Compound; System; Method; Remark; log10 k_des (s⁻¹) at 200 °C; log10 k_des (s⁻¹) at 300 °C; log10 k_des (s⁻¹) at 400 °C
HCN* on Pt(111); -; detailed balance with unit sticking on rev-vdW-DF2; this method missed its lab check on binding energies; 5.1; 7.1; 8.4
Al(CH3CH(CH2)CH3)2I adsorbed on Al/Cu-terminated η2-CuAl(001) (axes b < c < a); -; detailed balance with unit sticking on rev-vdW-DF2; this method missed its lab check on binding energies; -1.5; 2.1; 4.5
HMe-amd adsorbed on Al-terminated Ni2Al3(10-11); HMe-amd: N,N'-dimethylacetamidine; detailed balance with unit sticking on r²SCAN+rVV10//rev-vdW-DF2; the same calculation in rev-vdW-DF2 missed its lab check on binding energies; -8.9; -3.8; -0.3
Al(C2H5)Cl2 adsorbed on the (100) facet of NiAl with Al as the terminating layer; -; detailed balance with unit sticking on optB88-vdW//rev-vdW-DF2; the same calculation in rev-vdW-DF2 missed its lab check on binding energies; -10.4; -5.6; -2.2